Computed values

- Al4N2PAs [#121]: DFT-r2SCAN (remark: without LO-TO splitting) highest-frequency Γ mode without LO–TO splitting 544 1/cm
- AlZrC2 [#123]: PET-OMAD-S (machine-learned potential) (remark: without LO-TO splitting) highest-frequency Γ mode without LO–TO splitting 678 1/cm
- MgCdTeS [Pm]: DFT-PBEsol (remark: without LO-TO splitting) highest-frequency Γ mode without LO–TO splitting 336 1/cm
- AuNa4Cl3 [#221]: PET-MAD-S 1.6 (machine-learned potential) (remark: without LO-TO splitting) highest-frequency Γ mode without LO–TO splitting 199 1/cm
- Al3PtLa2 [#166], at 1 GPa: PET-MAD-S 1.6 (machine-learned potential) (remark: without LO-TO splitting) highest-frequency Γ mode without LO–TO splitting 300 1/cm
- Sc2HfCu [P4/mmm]: DFT-HSE06 (remark: without LO-TO splitting) highest-frequency Γ mode without LO–TO splitting 181 1/cm
- WPd2 [Immm]: EAM (force field) (remark: without LO-TO splitting) highest-frequency Γ mode without LO–TO splitting 166 1/cm
- ZnPd2Sr [#166]: MACE-MPA-0 (machine-learned potential) (remark: without LO-TO splitting) highest-frequency Γ mode without LO–TO splitting 170 1/cm
- Hf2Ba3O7 [#139]: DFT-r2SCAN (remark: without LO-TO splitting) highest-frequency Γ mode without LO–TO splitting 673 1/cm
- Zr2NaPTe2 [#166], on the lattice of NaZr2AsTe2: DFT-r2SCAN (remark: without LO-TO splitting) highest-frequency Γ mode without LO–TO splitting 329 1/cm
- BaMgZn2Ga2 [P-3m1]: DFT-PBEsol (remark: without LO-TO splitting) highest-frequency Γ mode without LO–TO splitting 213 1/cm
- Hg3Mg3Se2S4 [#8], on the lattice of Cd3Hg3Se2S4: DFT-PBEsol (remark: without LO-TO splitting) highest-frequency Γ mode without LO–TO splitting 321 1/cm
- SnAg4Pt [#12]: DFT-PBEsol (remark: without LO-TO splitting) highest-frequency Γ mode without LO–TO splitting 182 1/cm
- Pt2Ag2Zn [I4/mmm]: DFT-HSE06 (remark: without LO-TO splitting) highest-frequency Γ mode without LO–TO splitting 211 1/cm
- Ne [Pm-3n]: HSE06+D3 (remark: doubtful: two programs disagree under rVV10; without LO-TO splitting) highest-frequency Γ mode without LO–TO splitting 138 1/cm
- AlB3Sb4 [#160]: DFT-r2SCAN (remark: without LO-TO splitting) highest-frequency Γ mode without LO–TO splitting 592 1/cm